Simulation summary

reaction ReI2(g) + e⁻ → ReI⁻(g) + I(g) by B2GP-PLYP-D3(BJ)//ωB97X-D3(BJ) (remark: not checked against measurements) → minimum energy thermochemically required for the reaction at 0 K 1.57 eV
the gas-phase dissociative ionization e⁻ + Mo(NMe2)4 → Mo(NMe2)3 + NMe2⁺ + 2 e⁻ by PBE0-D3(BJ)//ωB97X-D3(BJ) (remark: not checked against measurements; a ground state's spin is unsure; the ion is taken intact, though it has a lower isomer) → minimum energy thermochemically required for the reaction at 0 K 11.46 eV
dissociation of an isolated SiH2(NiPr2) molecule into SiH(NiPr2) and H⁻ upon capture of a free electron by r2SCAN-D4//ωB97X-D3(BJ) (remark: not checked against measurements) → minimum energy thermochemically required for the reaction at 0 K 1.66 eV
gas-phase dissociative electron attachment e⁻ + MoOCl(NEt2) → MoCl(NEt2) + O⁻ by PBE0-D3(BJ)//ωB97X-D3(BJ) (remark: not checked against measurements; a ground state's spin is unsure) → minimum energy thermochemically required for the reaction at 0 K 4.95 eV
the gas-phase dissociative ionization e⁻ + IrH(CO)3 → Ir(CO)3 + H⁺ + 2 e⁻ by PBE0-D3(BJ)//ωB97X-D3(BJ) (remark: not checked against measurements) → minimum energy thermochemically required for the reaction at 0 K 16.88 eV
gas-phase dissociative electron attachment e⁻ + CH3C≡CH → CH3CC⁻ + H, parent molecule: propyne by CCSD(T)//ωB97X-D3(BJ) (remark: not checked against measurements) → minimum energy thermochemically required for the reaction at 0 K 2.94 eV
gas-phase ion-pair formation e⁻ + MgCp(NHMe) → Mg(NHMe)⁺ + Cp⁻ + e⁻ by PBE0-D3(BJ)//ωB97X-D3(BJ) (remark: not checked against measurements) → minimum energy thermochemically required for the reaction at 0 K 8.82 eV
the gas-phase dissociative electron attachment e⁻ + InH2(OH) → InH2 + OH⁻ by ωB97M-V//ωB97X-D3(BJ) (remark: not checked against measurements) → minimum energy thermochemically required for the reaction at 0 K 2.22 eV